Formula & System & Functional & Remark & Result \\
\hline
β-Si3N4 (0001) surface without adsorbates & B atom (bonded to 4 H and B; 2.9 Å above the adsorbate-free surface's top heavy atom) of intact adsorbed B2H6, 0.67 nm⁻² coverage & r²SCAN on r²SCAN+rVV10 geometries & the surface is metastable, as it has a lower form; at best metastable, as a reacted form is lower & atoms-in-molecules (AIM) charge on B in the ground state 1.81 e; Bader charge on B in the core-hole state, including the charge of the hole -0.14 e; Bader electrons gained by the adsorbate upon core-hole creation (overestimates the charge transfer) 0.28 \\
B atom occupying an Ru site in amorphous Ru50Ti50 & average over sites & r2SCAN & a learned potential made the glass & q_Bader(B) -0.96 e; volume assigned to boron by Bader partitioning of the charge density 12.3 Å^3; m_B 0 Bohr magnetons; d_min(B–X), X = any neighbouring atom 2.27 angstrom \\